Calculated properties

According to r²SCAN, Li₃Sc₃SnGe₂ (space group P6̄2m, #189) has a density of electronic states at ε_F of 0.12 per eV per atom.
At the r²SCAN level, La₂PtGa₇ (space group P4̄m2, #115) shows a bare intraband plasma frequency ħω_p of 3.53 eV, a minimum principal-axis bare plasma energy ħω_p,min of 2.57 eV, a lowest plasmon energy of 13.57 eV, a localised surface plasmon Q factor (−ε_1/ε_2) for 633 nm light of 0.24, an absorptance averaged over the solar spectrum in the opaque limit of 37 % and a fraction of daylight transmitted by a 10-nm-thick film of 17 %.
According to r²SCAN, Y₂AuIn₈ (space group P4/mmm, #123) has a rigidity modulus of 21.1 GPa, a Young's modulus E of 56.8 GPa, a Poisson's ratio of 0.35, a density of 7.96 g/cm³, a bulk modulus −V(∂P/∂V) of 62.1 GPa and an elastic anisotropy (universal index) of 0.25.
According to r²SCAN, MnRhPdPt (space group Pmmm, #47) has an E_form of -0.3 eV per atom.
According to r²SCAN, Sc₄GeSiN (space group Cmcm, #63) has a magnetization M of 0.1 μB/atom.
At the r²SCAN level, Mg4Pd7Ga6 (space group Im-3m) shows a Bader partial charge averaged over Mg sites of 1.61 e, a Bader partial charge averaged over Pd sites of -1.00 e and a Bader partial charge averaged over Ga sites of 0.09 e.
According to r2SCAN+U+rVV10, CrBr2F2 (space group Cmmm) has an E_form of -1.8 eV per atom.
At the r2SCAN+rVV10 shifted to the HSE06 gap level, Rb₃Ce₂ScSe₆ (space group C2/m, #12) shows a refractive index at 589 nm normal to the ab plane of 2.08, a b-axis refractive index at 589 nm of 2.20 and a refractive index at 589 nm for light polarized along a of 2.20.